Calculated properties

(101) surface of α-cristobalite SiO₂ with 4.9 Q³ silanols/nm², band of the bend of OH bonded to Si (mixed with the Si-O stretch of OH bonded to Si; motion of the slab's own bonds; the higher in wavenumber of 2 such; 2 modes per cell) at the reacting site before the step O-SiMe3* + ZrCl4 → O-ZrCl3* + SiMe3Cl (earlier: SiMe3(NMe2) binds at O-H and loses NMe2 as HNMe2), in-plane cell area of 1.6 nm² by r2SCAN+rVV10 (remark: such values missed their lab check in r2SCAN+rVV10) → harmonic vibrational frequency (intensity-weighted average) 976 cm^-1